DFT results

## S in place of one Mo atom 4.6 Å below the Mo/Si-terminated tetragonal MoSi2(110) surface, S relaxes off the site
r2SCAN+rVV10 on rescaled rev-vdW-DF2 geometries results
remark: the same calculation in rev-vdW-DF2 missed its lab check on pure metals
substitution energy of S for Mo (S referenced to gas-phase H2S minus H2, Mo to solid Mo): 5.45 eV